| Compound | Case | Theory | Shortest Al–H bond length [angstrom] | Al-H bond length (max) [angstrom] | Bonded Al–N distance [angstrom] | d(Al–O_surf) [angstrom] | Height above the topmost non-hydrogen atom of the adsorbate-free surface [angstrom] |
|---|---|---|---|---|---|---|---|
| (101) surface of α-cristobalite SiO2 with a single-silanol density of 4.9 nm⁻² | Al atom (bonded to 3 H and N, and to O of the surface) of intact adsorbed AlH3(NEtMe2), adsorbed at an areal density of 0.61/nm² | r2SCAN+rVV10 | 1.59 | 1.65 | 2.12 | 2.25 | 1.4 |